| formula | symmetry | case | functional | result | observed |
|---|---|---|---|---|---|
| cubic ordered Mg0.5Zn0.5Sc | Fm-3m, no. 225 | (110) facet, 9.7 Å film | r2SCAN meta-GGA | surface energy σ 1.19 J/m² | - |
| monoclinic Tl4SiS4 | Cc, no. 9 | - | DFT-LDA | calculated maximum gap around the Fermi energy 1.736 eV; calculated energy separation between the highest filled and lowest empty states 1.736 eV | Tl4SiS4 (phase not stated): band gap = 2.2 eV |
| monoclinic CuSc2Ge2 | C2/m, no. 12 | (010) facet, 6.0 Å film | MACE-MPA-0 (machine-learned potential) | surface energy σ 1.39 J/m² | - |
| FrK2As | Fm-3m | (110) surface, 8.8 Å film | r2SCAN+D4 | ionization potential 2.40 eV | - |